First-principles data

Calculations on orthorhombic Ga2Al2PAs3 in Amm2, orthorhombic with GW (G0W0 from HSE06) yield a calculated band gap of 2.04 eV.
Calculations on monoclinic Ba4NiPt in P2/m, monoclinic with r²SCAN yield a density of states within about 0.4 eV of the Fermi level of 0.637 states/eV per atom, a highest zone-centre vibration of the computed cell of 106.9 cm⁻¹ and an energy of mixing from Ba2Pt and Ba2Ni in the R-3m structure of 3.161 meV/atom.